LDA run on titanium carbide (Ti8C5) (#166), point defect Ta(Ti) (3-fold site), site fraction 1/16 finished: N(E) within ~0.4 eV of EF = 0.476 states/eV per atom